Calculated properties

Q: What does DFT (PBEsol) give for the band of the O-H stretch of hydrogen-bonded OH bonded to Si (the highest in wavenumber of 3 such; one mode per cell) at the reacting site after the step O-H* + SiMe3(OMe) → O-SiMe2(OMe)* + CH4 on amorphous SiO2 with 4.1 OH per nm² (1.5 nm² cell) (remark: such values missed their lab check in r2SCAN+rVV10; one small patch, and a learned potential made the glass; the product may have lower forms)?
A: The harmonic wavenumber is 3176 cm⁻¹.